Computed values

[GGA-PBEsol] cubic HfIr3 (Pm-3m, #221), (111)-oriented surface, 4.5 Å slab: ⟨dNN⟩ = 2.659 Å, slab thickness d between the centres of the outermost atoms = 2.334 Å, minimum interatomic distance = 2.653 Å
[GGA-PBE] Al5PAs3Sb (R3m), (11-20) surface, 4.1 Å film: ⟨dNN⟩ = 2.413 Å, slab thickness d between the centres of the outermost atoms = 3.077 Å, minimum interatomic distance = 2.307 Å
[GGA-PBE] Al3N2As, (100) surface slab, approximately 10 Å thick, indexed in the ordered unit cell, with Sb on the outermost As sites: ⟨dNN⟩ = 1.979 Å, vertical height h between the lowest and highest atoms = 10.41 Å, nearest-neighbour distance from a substitution site to the rest of the slab = 2.631 Å
[GGA-PBEsol] CrTaO4 (Cmmm), (100) surface, 12.9 Å film: ⟨dNN⟩ = 1.909 Å, slab thickness d between the centres of the outermost atoms = 12.22 Å, minimum interatomic distance = 1.812 Å
[GGA-PBE] α-Ti (P6_3/mmc, #194), (0001)-oriented surface, 9.3 Å slab: ⟨dNN⟩ = 2.738 Å, slab thickness d between the centres of the outermost atoms = 6.747 Å, minimum interatomic distance = 2.738 Å
[r²SCAN] In2GaAsSb2 (P3m1), (11-20) surface, 6.6 Å film: ⟨dNN⟩ = 2.650 Å, slab thickness d between the centres of the outermost atoms = 5.229 Å, minimum interatomic distance = 2.618 Å
[GGA-PBEsol] zinc-blende AlP (F-43m), (110) surface, 15.5 Å film: ⟨dNN⟩ = 2.350 Å, slab thickness d between the centres of the outermost atoms = 13.92 Å, minimum interatomic distance = 2.321 Å
[GGA-PBE] cubic MnTe2 (Pa-3, #205), (001)-oriented surface, 13.4 Å slab (remark: doubtful): ⟨dNN⟩ = 2.702 Å
[PBE+D3(BJ)] rhombohedral NiTe (R-3m, #166), isolated sheet, thickness of 2 layers: ⟨dNN⟩ = 2.482 Å, vertical height h between the lowest and highest atoms = 10.20 Å, mean interlayer spacing ⟨d⟩ = 6.489 Å
[GGA-PBE] rhombohedral CdSnTe3 (R3m, #160), (11-20)-oriented surface, 6.5 Å slab: ⟨dNN⟩ = 2.796 Å, slab thickness d between the centres of the outermost atoms = 5.434 Å, minimum interatomic distance = 2.660 Å
[r²SCAN] tetragonal WMoN (I-4m2, #119), (100)-oriented surface, 4.2 Å slab: ⟨dNN⟩ = 2.096 Å, slab thickness d between the centres of the outermost atoms = 2.493 Å, minimum interatomic distance = 2.042 Å
[GGA-PBE] Cd5S3Te2 (I-4m2), (100) surface, 8.8 Å film: ⟨dNN⟩ = 2.610 Å, slab thickness d between the centres of the outermost atoms = 7.470 Å, minimum interatomic distance = 2.508 Å
[GGA-PBE] H-LaBO3, (010)-oriented surface, 10.3 Å slab: ⟨dNN⟩ = 1.576 Å, slab thickness d between the centres of the outermost atoms = 9.685 Å, minimum interatomic distance = 1.360 Å
[r²SCAN] Cd2HgS2Te (P3m1), (11-20) surface, 6.4 Å film: ⟨dNN⟩ = 2.558 Å, slab thickness d between the centres of the outermost atoms = 5.204 Å, minimum interatomic distance = 2.478 Å
[GGA-PBEsol] monoclinic AuGaO3 (Cc, #9), (010)-oriented surface, 12.5 Å slab: ⟨dNN⟩ = 1.913 Å, slab thickness d between the centres of the outermost atoms = 11.19 Å, minimum interatomic distance = 1.795 Å
[GGA-PBEsol] Ag2CoSn (F-43m), (110) surface, 4.5 Å film: ⟨dNN⟩ = 2.620 Å, slab thickness d between the centres of the outermost atoms = 2.596 Å, minimum interatomic distance = 2.549 Å
[GGA-PBEsol] rhombohedral FeCoSi4 (R-3m, #166), (11-20)-oriented surface, 5.6 Å slab (remark: doubtful): ⟨dNN⟩ = 2.271 Å, slab thickness d between the centres of the outermost atoms = 3.901 Å, minimum interatomic distance = 2.241 Å
[GGA-PBEsol] orthorhombic YPb2VO6 (Amm2, #38), (010)-oriented surface, 6.2 Å slab: ⟨dNN⟩ = 1.943 Å, slab thickness d between the centres of the outermost atoms = 4.681 Å, minimum interatomic distance = 1.648 Å
[GGA-PBE] Si3C2Ge (I-4m2), (100) surface, 6.6 Å film: ⟨dNN⟩ = 1.945 Å, slab thickness d between the centres of the outermost atoms = 5.722 Å, minimum interatomic distance = 1.826 Å
[r²SCAN] delta′-NbN (P6_3/mmc, #194), (10-10)-oriented surface, 10.2 Å slab: ⟨dNN⟩ = 2.170 Å, slab thickness d between the centres of the outermost atoms = 9.056 Å, minimum interatomic distance = 2.136 Å
[GGA-PBE] IrO2, (100) surface slab, thickness ≈ 11 Å, Se substituted for the outermost O: ⟨dNN⟩ = 2.022 Å, vertical height h between the lowest and highest atoms = 12.23 Å, nearest-neighbour distance from a substitution site to the rest of the slab = 2.312 Å
[r²SCAN] rhombohedral MgPbSeTe (R3m, #160), (11-20)-oriented surface, 4.3 Å slab: ⟨dNN⟩ = 2.680 Å, slab thickness d between the centres of the outermost atoms = 2.525 Å, minimum interatomic distance = 2.559 Å
[GGA-PBEsol] alpha-PbF2, (010)-oriented surface, 3.9 Å slab: ⟨dNN⟩ = 2.311 Å, slab thickness d between the centres of the outermost atoms = 2.161 Å, minimum interatomic distance = 2.277 Å
[GGA-PBE] monoclinic Mg2CdHgTe4 (Cm, #8), (010)-oriented surface, 4.7 Å slab: ⟨dNN⟩ = 2.763 Å, slab thickness d between the centres of the outermost atoms = 2.936 Å, minimum interatomic distance = 2.740 Å